First-principles data

Crystal; System; Theory; Result
gas-phase TS for protolytic formation of TaBr3I2 from TaBr4I and HI with release of HBr; on the S = 0 spin surface; ωB97X-D3(BJ); "length of the developing hydrogen–bromine bond 1.73 Å; Mayer bond order (MBO) of the H–Br bond being formed 0.39"
the transition state of the gas-phase protolysis SiBr(NH2)3 + NH3 → Si(NH2)4 + HBr; singlet path, step 1 of 2; ωB97X-D3(BJ); "H-Br internuclear distance for the bond formed in going from reactants to products 2.59 Å; MBO of the H–Br bond that forms in the reaction 0.03"